First-principles data

We ran r²SCAN on Sr2PtCu (R3m, #160) and found that its lowest optical phonon at the zone centre (negative if imaginary) is 77.69 cm⁻¹.

We ran DFT-LDA on Sr2Ca2IBr7 (Cm, #8) (remark: doubtful) and found that its mean electron mass is 0.63 m_e.

We ran TPSS on AuCu2In (Pmmm) (on the lattice of AuAg2In) and found that its density of states within about 0.2 eV of the Fermi level is 0.319 states/eV per atom and its mean Fermi velocity is 11.01 10⁵ m/s.

When Cs3RbAu2P2 (Pm) is calculated with r²SCAN, the calculated band gap is 0.9 eV.

We ran SevenNet-l3i5 (machine-learned potential) on InAl4P3As2 (Imm2, #44) and found that its elastic Debye temperature is 376.6 K.

When CaAcGaO4 (I4mm) is calculated with MACE-MPA-0 (machine-learned potential) (remark: without LO-TO splitting), the top optical phonon is 609 cm-1.

We ran PET-MAD-S 1.6 (machine-learned potential) on ZrRu2Si (Fm-3m, #225) (P = 3 GPa) and found that its volume is 14 Å³/atom.

We ran GGA-PBEsol on HgPbSe2 (P-4m2) (+2% biaxial strain in the (110) plane) and found that its volume is 34 Å³/atom.

We ran r²SCAN on Mo4CuGa (I422, #97) and found that its volume is 15 Å³/atom.

When Be2Zn3CdSe3STe2 (P1, #1) is calculated with WC (remark: doubtful: it includes the strain energy of another functional's geometry), the energy of mixing from Be2Zn3CdSe4Te2 and Be2Zn3CdS4Te2 in the P1 structure is 1.850 meV/atom.

We ran DFT-LDA on LaZn3Al (I4mm, #107) and found that its energy of formation is -0.4 eV/atom.

We ran r²SCAN on AlB2-type zirconium diboride ((10-10) plane strained biaxially by -1%) (remark: without LO-TO splitting) and found that its top optical phonon is 802 cm-1.

We ran optB86b-vdW on Rh2SbAsSe2 (P21) and found that its hole mass (harmonic mean over directions) is 0.336 m_e.

When Mg2HfTiO6 (R3, #146) is calculated with GGA-PBEsol, the calculated smallest direct gap is 3.780 eV.

When MgCdSSe (P3m1, #156) ((0001) plane strained biaxially by -1%) is calculated with GGA-PBEsol, the lowest optical phonon at the zone centre (negative if imaginary) is 53.89 cm⁻¹, the mean lattice thermal conductivity at 300 K is 7.643 W/(m K), the lattice thermal conductivity across the c axis at 300 K is 8.444 W/(m K), the lattice thermal conductivity along the c axis at 300 K is 6.043 W/(m K) and the mean lattice thermal conductivity at 300 K with a single isotope of each element is 7.859 W/(m K).

We ran r²SCAN on MgHgSe2 (I-42d, #122) (uniaxial strain ∥ [001]: -2%) and found that its lowest optical phonon at the zone centre (negative if imaginary) is 28.16 cm⁻¹.

When Ti3MoCuNi (I4/mmm, #139) (+2% equibiaxial strain in (110), other strain components zero) is calculated with r²SCAN, the lowest optical phonon at the zone centre (negative if imaginary) is -52.07 cm⁻¹.

We ran r²SCAN on Ga3PAsSb (P3m1, #156) and found that its energy of formation is -0.3 eV/atom.

When KNa2As (Fm-3m) is calculated with SevenNet-l3i5+D3(BJ) (machine-learned potential), the shear modulus (Hill average) is 12.97 GPa, the Young's modulus (Hill average) is 33.32 GPa, the elastic constant C11 is 38.55 GPa, the elastic constant C12 is 19.44 GPa, the elastic constant C44 is 15.91 GPa and the Poisson's ratio (Hill average) is 0.285.

When Hf2CS (R3m, #160) is calculated with HSE (remark: doubtful: it includes the strain energy of another functional's geometry), the energy of formation is -1.5 eV/atom.

When CsZnAs (C2/m, #12) (P = 1 GPa) is calculated with GGA-PBEsol, the volume is 30 Å³/atom.

We ran r²SCAN on Co2Al2Si (P-3m1, #164) (uniaxial strain ∥ [0001]: +2%) and found that its lowest optical phonon at the zone centre (negative if imaginary) is 225.8 cm⁻¹.

When Cs3InP2 (Ibam, #72) is calculated with r²SCAN (remark: doubtful), the mean electronic relative permittivity is 6.225 and the long-wavelength refractive index (mean over directions) is 2.495.

We ran r²SCAN on NiAu2AgIn (P3m1, #156) and found that its energy of formation is 0.0 eV/atom.